Calculated properties

Calculations on La3Pd2PtIn3 (P-62m) with r2SCAN meta-GGA yield a mean Bader effective charge Q_B of La of 1.44 e, a mean Bader effective charge Q_B of Pd of -1.31 e, a mean Bader effective charge Q_B of Pt of -1.52 e and a mean Bader effective charge Q_B of In of -0.06 e. Calculations on YNiRuGe2 (I-4m2) with r2SCAN meta-GGA yield a mean Bader effective charge Q_B of Y of 1.74 e, a mean Bader effective charge Q_B of Ni of -0.25 e, a mean Bader effective charge Q_B of Ru of -0.66 e and a mean Bader effective charge Q_B of Ge of -0.42 e. With r2SCAN+rVV10, we obtain for CsPbVSe4 (P21/m, No. 11) a mean Bader effective charge Q_B of Cs of 0.81 e, a mean Bader effective charge Q_B of Pb of 1.04 e, a mean Bader effective charge Q_B of V of 1.43 e and a mean Bader effective charge Q_B of Se of -0.82 e. Calculations on YHf2P3 (Immm, No. 71) with r2SCAN meta-GGA yield a mean Bader effective charge Q_B of Y of 1.74 e, a mean Bader effective charge Q_B of Hf of 1.85 e and a mean Bader effective charge Q_B of P of -1.81 e.